Calculated properties

[DFT-r2SCAN] ordered VRhGa₀.₅Al₀.₅ (space group No. 187): volume = 14 Å³ per atom
[DFT-PBEsol] Ni7 Pt2 (space group No. 189): lowest optical phonon at the zone centre (negative if imaginary) = 46.45 cm⁻¹
[DFT-HSE06] N1 O2 Tl1 (space group No. 152), (0001) biaxial strain, ε = -2.4% (remark: doubtful): hole mass (harmonic mean over directions) = 1.679 m_e
[DFT-r2SCAN] Lu1 Na1 Te2 (space group No. 156), P3m1 ordering, 38% unlike pairs: density = 6.101 g/cm³, mean distance to the nearest neighbour = 3.061 Å, lattice constant a = 4.246 Å, lattice constant c = 31.60 Å
[vdW-DF-cx] antifluorite Mg₂C: Poisson's ratio (Hill average) = 0.164, longitudinal speed of sound in a polycrystal = 8.851 km/s, transverse speed of sound in a polycrystal = 5.610 km/s, elastic Debye temperature = 764.1 K
[DFT-PBEsol] Na3 Se4 V1 (space group No. 71): density = 2.329 g/cm³, mean distance to the nearest neighbour = 2.517 Å, lattice constant a = 7.917 Å, lattice constant b = 10.89 Å, lattice constant c = 14.41 Å, mean distance from the Na site to its first shell of neighbours = 3.293 Å
[DFT-PBEsol] Fe3 Ni4 W1 (space group No. 139), under 4 GPa pressure: magnetic moment = 0.9 μB per atom
[DFT (LDA)] Co5Ge (space group P-3m1) (remark: doubtful: it includes the strain energy of another functional's geometry): formation energy = 0.0 eV per atom
[DFT-r2SCAN] TaNbWMo (space group F-43m), +0.75% uniaxial strain along [001]: volume = 17 Å³ per atom
[DFT-r2SCAN] O8 Sb2 Sr3 (space group No. 166), (0001) biaxial strain, ε = -1%: electron effective mass = 0.40 electron masses
[DFT-r2SCAN] Al3 Co3 Cu1 (space group No. 160), uniaxial strain ∥ [0001]: -1.5%: magnetic moment = 0.6 μB per atom
[SevenNet-l3i5 (machine-learned potential)] BaRu2Ga5 (space group Immm) (remark: doubtful: it relaxed to a cell whose proportions differ from the given one's by over 8%): formation energy = -0.4 eV per atom
[DFT-r2SCAN] As2 Ba1 Zr1 (space group No. 194): volume = 27 Å³ per atom
[rVV10] C1 Se2 (space group No. 62): volume = 28 Å³ per atom
[DFT-r2SCAN] Cu1 P1 Te3 (space group No. 136), (001) biaxial strain, ε = -2.25%: density of states within about 0.4 eV of the Fermi level = 0.424 states/eV per atom, energy relative to the unstrained cell = 6.615 meV/atom, mean in-plane stress, positive in tension = -1.673 GPa
[DFT-r2SCAN] In3 Sb1 Se6 (space group No. 11): electron effective mass = 0.32 electron masses
[evGW0@r2SCAN] Al2S3 (space group I41md), on the lattice of Al2Se3: computed band gap = 5.2 eV; vs measured: unstrained Al2S3 (P61): band gap = 4.1 eV
[RPA@r2SCAN] rock-salt HfN (space group No. 225): formation energy = -1.8 eV per atom; vs measured: formation enthalpy = -374 kJ/mol (298 K)
[DFT-HSE06] Ag2 As2 Ba1 Mg1 O8 (space group No. 147), at the lattice parameters of BaMgAg₂V₂O₈: computed smallest direct gap = 4.024 eV
[MS-PBEl] N2 Nb1 Zr1 (space group No. 187), at the lattice parameters of HfZrN₂ (remark: doubtful): mean Fermi velocity = 4.105 10⁵ m/s
[DFT-PBEsol] Al6 Cu1 Pt3 Ti2 (space group No. 65): density of states within about 0.4 eV of the Fermi level = 0.488 states/eV per atom
[HSE06+D3] Au1 Br3 Fe1 I1 (space group No. 1): density = 4.811 g/cm³, mean distance to the nearest neighbour = 2.397 Å, lattice constant a = 5.898 Å, lattice constant b = 6.246 Å, lattice constant c = 7.164 Å, mean distance from the I site to its first shell of neighbours = 2.495 Å
[DFT-PBEsol] CoNi4Ag3 (space group Cmmm): magnetic moment = 0.5 μB per atom
[MACE-MPA-0 (machine-learned potential)] Cu1 Pd12 Sn3 (space group No. 123): shear modulus (Hill average) = 50.33 GPa, Young's modulus (Hill average) = 134.9 GPa, elastic constant C11 = 187.9 GPa, elastic constant C12 = 115.6 GPa, elastic constant C13 = 120.8 GPa, elastic constant C33 = 174.9 GPa